Calculated properties

[r²SCAN] Sn3Ge4SeTe6 in No. 12: ΔHf = -0.1 eV atom⁻¹
[MACE-MPA-0 (machine-learned potential)] RbKAuBr4 in No. 47: ΔHf = -1.2 eV atom⁻¹
[SevenNet-0 (machine-learned potential)] ScFeC2 in No. 38: ΔHf = -0.4 eV atom⁻¹
[PBEsol] La2CoNiC in No. 123: ΔHf = -0.2 eV atom⁻¹